Simulation summary

The (0001) face of TiP₂O₆F₂ (P3̄) (terminated by F over P, from the bulk band edges) was studied in DFT-HSE06, where its conduction band minimum below the vacuum level equals 4.73 eV.
Within r²SCAN with HSE06 band edges, interstitial O in SrZnO2 (Pnma) (in the growth that favours it most) is found to have a defect formation energy E^f for a mid-gap Fermi level of 1.76 eV.
Within DFT-HSE06, the (001) face of Ti₂PbO₆ (C2/m) (terminated by O over Pb, from the bulk band edges) is found to have a conduction band minimum below the vacuum level of 5.68 eV.
Within DFT-HSE06, Cu-site Mg in ZrCuKS₃ (Cmcm) is found to have a transition level ε(+1/0) measured from the VBM of 1.47 eV and a transition level ε(+1/0) measured down from the CBM of 0.01 eV.
The (100) face of Al₈Cu₄U (I4/mmm) (terminated by Al over Al and 4 Cu) was studied in DFT-r2SCAN, where its work function Φ equals 4.46 eV.
Within DFT-HSE06, the (101) face of Bi₄Ba₈OF₂ (I4/mmm) (terminated by Ba over Bi, Ba and F, from the bulk band edges) is found to have a VBM depth below vacuum of 2.61 eV.
Within DFT-r2SCAN, the (10-10) surface of La3AgSiS7 (P63) (ending in S over S and La) is found to have a γ_surf of 0.63 J/m^2.
Within DFT-HSE06, Li in an interstitial position in scandium(III) sulfide (Sc₂S₃) (C2/m) is found to have a transition level ε(+1/0) measured from the VBM of 1.90 eV and a transition level ε(+1/0) measured down from the CBM of 0.01 eV.
A random alloy of Bi2O2Te0.5Se0.5 (I4/mmm) was studied in DFT-r2SCAN (remark: The cell didn't keep the structure that is given, since the atoms of one kind of site moved 0.09 Å together, so its values are those of a distorted form), where its mixing energy equals 5.9 meV atom⁻¹, its symmetric Margules parameter W equals 0.119 eV per shared site, its mass density equals 9.30 g/cm³ and its excess volume relative to Vegard's law equals 1.5 %.
The (110) face of beta-magnesium pyrophosphate (C2/m) (terminated by 2 O over Mg) was studied in DFT-r2SCAN, where its γ_surf equals 0.59 J/m^2.
Interstitial F in Bi₃Ca₅F (I4/mcm) (Δμ at the growth limit of lowest defect ΔHf) was studied in r²SCAN+rVV10 with HSE06 band edges, where its formation energy at the VBM for charge state 0 equals 0.68 eV and its formation energy at the VBM for charge state -1 equals 0.68 eV.
Within DFT-r2SCAN, a neutral Sc vacancy defect in NiSc₃C₄ (Immm) (Wyckoff 2a, (x, y, z) = (0, 0, 0), Sc-rich chemical potentials) is found to have a ΔEf without atomic relaxation of 4.56 eV and a total magnetic moment change ΔM of 0.0 μ_B.
A neutral N vacancy defect in MoBa₃N₄ (Pbca) (Wyckoff position 8c at (0.07, 0.02, 0.35), N-rich limit) was studied in DFT-r2SCAN, where its ΔEf without atomic relaxation equals 3.51 eV and its total magnetic moment change ΔM equals 1 μ_B.
Within r²SCAN+rVV10, the (100) face of Zn(NO₃)₂·2H₂O (P2₁/c) (terminated by O over H) is found to have a theoretical band gap at the surface of 3.64 eV.
Within DFT-r2SCAN, a randomly mixed alloy of Mn₀.₅Sc₀.₅IrSi (Pnma) is found to have a mixing energy of 25.0 meV atom⁻¹, a symmetric Margules parameter W of 0.300 eV per shared site, a total spin moment per atom of 0.00 Bohr magnetons per atom, a mass density of 9.88 g/cm³ and an excess volume relative to Vegard's law of 0.7 %.
The palladium–zinc anti-site defect pair in Zn₃PdLa₂ (Pmm2) (charge: 0) was studied in DFT-r2SCAN, where its close anti-site pair energy equals 0.04 eV.
Within DFT-r2SCAN, the (40-1) surface of Pr2Ta2O7Cl2 (C2/m) (ending in Cl over O, from the bulk band edges) (remark: 4f levels left out) is found to have a VBM depth below vacuum of 7.35 eV.
Ca migration by the vacancy mechanism in BaCaV2O7 (Pnma) (charge: 2, path: the easiest) was studied in HSE06 on a learned potential's paths, where its activation energy for migration equals 1.40 eV.
The (011) face of NiTmC₂ (Amm2) (terminated by half a layer of Tm over C and, on the other side, terminated by half a layer of Tm over Ni) was studied in DFT-r2SCAN, where its average surface energy equals 2.29 J/m^2 and its average isotropic surface stress (positive = tensile) equals 0.1 N/m.
Within DFT-r2SCAN, the (211) surface of LuCu2O4 (I41/a) (ending in O over LuO2, from the bulk band edges) is found to have a VBM depth below vacuum of 5.45 eV.
C on B's site in YWB4 (Pbam) (site 4h at 0.13 0.97 0.5, in the growth that favours it most) was studied in r²SCAN with HSE06 band edges, where its defect formation energy E^f for a mid-gap Fermi level equals 0.83 eV.
Within DFT-HSE06, the (010) surface of LaBN2 (P-1) (ending in N over N and La2B2N, from the bulk band edges) is found to have a conduction band minimum below the vacuum level of 1.84 eV.
PtTeSe4 (C2/m) was studied in r²SCAN+rVV10, where its volume equals 24.7 Å3/atom.
Within DFT-r2SCAN, a Mg–Sc defect pair (Mg(Si)–Sc(Si)) in 4H-silicon carbide is found to have a transition level ε(+1/0) measured from the VBM of -0.14 eV, a transition level ε(0/−1) measured from the VBM of 0.33 eV, a transition level ε(−1/−2) measured from the VBM of 0.77 eV and a transition level ε(−2/−3) measured from the VBM of 1.50 eV.